- MgB₂C₂ (Pnnm, orthorhombic): r²SCAN electron effective mass along [100] 0.33 m₀, conduction-band effective mass along c 0.77 m₀, electron effective mass along b 2.5 m₀
- RhNbO₄ (I4₁md, tetragonal): r²SCAN in-plane (ab) electron effective mass 4.1 m₀, conduction-band effective mass along c 1.6 m₀
- TaClF8 (Pcca): r²SCAN+rVV10 electron effective mass along [100] 5.0 m₀, conduction-band effective mass along c 6.6 m₀
- CuCm₄O₇ (C2/m, monoclinic): r²SCAN electron effective mass along b 0.79 m₀, electron effective mass along a direction 11° from [100] 24 m₀
- molybdic anhydride (P4/nmm, tetragonal): r²SCAN in-plane (ab) electron effective mass 0.16 m₀
- FeGeOS (P2₁2₁2₁, orthorhombic): r²SCAN conduction-band effective mass along c 6.7 m₀, electron effective mass along [100] 13 m₀, electron effective mass along b 13 m₀
- YNpGe₂O₈ (I4̄m2, tetragonal): r²SCAN in-plane (ab) electron effective mass 2.6 m₀, conduction-band effective mass along c 7.6 m₀
- Li2HPO3·H2O (P21/c): r²SCAN+rVV10 electron effective mass along an axis tilted 12 degrees from [101̄] 1.4 m₀, electron effective mass along b 1.8 m₀, effective electron mass at 28° to the a* axis 3.2 m₀
- CaY₂HfO₆ (R3, rhombohedral): r²SCAN in-plane (ab) electron effective mass 0.68 m₀, conduction-band effective mass along c 0.51 m₀
- S12A7 (I4̄, tetragonal): r²SCAN in-plane (ab) electron effective mass 0.52 m₀, conduction-band effective mass along c 0.54 m₀
- Li₂AuNpO₆ (C2/m, monoclinic): r²SCAN conduction-band effective mass along c 2.8 m₀, electron effective mass along b 2.9 m₀
- MnInCrS4 (Imma): r²SCAN electron effective mass along [100] 0.84 m₀, electron effective mass along b 1.0 m₀, conduction-band effective mass along c 1.4 m₀
- Tl2CaP2O6 (R-3m): r²SCAN in-plane (ab) electron effective mass 0.80 m₀, conduction-band effective mass along c 0.58 m₀
- KTlBeBr4 (P21/m): r²SCAN+rVV10 electron effective mass along b 1.3 m₀, electron effective mass along a direction 11° from [100] 2.4 m₀, effective mass of electrons at an angle of 11° to the normal of the ab plane 2.9 m₀
- C8H24Cl2N2Si4 (P21/c): r²SCAN+rVV10 electron effective mass along an axis tilted 17 degrees from [101̄] 0.51 m₀, electron effective mass along b 0.57 m₀, electron effective mass along an axis tilted 18 degrees from [101] 0.61 m₀
- NbO(AsO₄) (P4/n, tetragonal): r²SCAN in-plane (ab) electron effective mass 0.57 m₀, conduction-band effective mass along c 6.0 m₀
- LaInPO (R-3m): r²SCAN in-plane (ab) electron effective mass 1.2 m₀, conduction-band effective mass along c 5.9 m₀
- N-melilite (Y₂Si₃O₃N₄): r²SCAN in-plane (ab) electron effective mass 0.72 m₀, conduction-band effective mass along c 0.80 m₀
- CsLaGe₂O₆ (C2/c, monoclinic): r²SCAN electron effective mass in a direction tilted 3 degrees from the c axis 0.41 m₀, effective electron mass at 3° to the a* axis 0.60 m₀, electron effective mass along b 0.61 m₀
- CsErMnBr6 (P312): r²SCAN+U+rVV10 in-plane (ab) electron effective mass 2.6 m₀, conduction-band effective mass along c 9.3 m₀
- Fr₂HF (I4₁/amd, tetragonal): r²SCAN+rVV10 in-plane (ab) electron effective mass 0.54 m₀, conduction-band effective mass along c 1.0 m₀
- C₇H₁₃CoN₁₂ (P1̄, triclinic): r²SCAN+rVV10 electron effective mass in a direction tilted 18 degrees from the c axis 14 m₀, electron effective mass along an axis tilted 5 degrees from [110] 32 m₀
- GeVF₅ (C2/c, monoclinic): r²SCAN+U conduction-band effective mass along c 2.5 m₀
- tetragonal tantalum oxide phosphate: r²SCAN in-plane (ab) electron effective mass 2.0 m₀, conduction-band effective mass along c 1.7 m₀
- La3BeAlS7 (P63): r²SCAN in-plane (ab) electron effective mass 0.98 m₀, conduction-band effective mass along c 2.4 m₀
- Rb₃LaCe₂Se₆ (C2/m, monoclinic): r²SCAN+rVV10 electron effective mass along [100] 15 m₀, electron effective mass along b 15 m₀
- zinc molybdenum oxide (C2/c, monoclinic): r²SCAN+rVV10 electron effective mass along an axis tilted 6 degrees from [101̄] 2.3 m₀, electron effective mass along b 3.2 m₀, electron effective mass along an axis tilted 16 degrees from [101] 6.4 m₀
- RbSbS₂ (P1̄, triclinic): r²SCAN+rVV10 conduction-band effective mass at 3° to the b direction 0.31 m₀, effective electron mass at 3° to the a* axis 5.6 m₀, electron effective mass in a direction tilted 10 degrees from the c axis 6.7 m₀
- AlHTe (P1): r²SCAN+rVV10 electron effective mass along a direction 2° from [100] 0.39 m₀, conduction-band effective mass 2° off the ac-plane normal 0.47 m₀, conduction-band effective mass along c 4.6 m₀
- ZrI2Cl (Amm2): r²SCAN+rVV10 conduction-band effective mass along c 0.88 m₀, electron effective mass along b 1.4 m₀, electron effective mass along [100] 5.4 m₀
- CsNaSiH₆ (P312, trigonal): r²SCAN in-plane (ab) electron effective mass 0.48 m₀, conduction-band effective mass along c 0.44 m₀
- Li₅PaS₅ (C2/m, monoclinic): r²SCAN electron effective mass along b 3.7 m₀, electron effective mass along an axis tilted 4 degrees from [101̄] 16 m₀, electron effective mass along an axis tilted 25 degrees from [101] 26 m₀